LaMoSbO6 in P312 by PBEsol -> computed minimum direct band gap 1.072 eV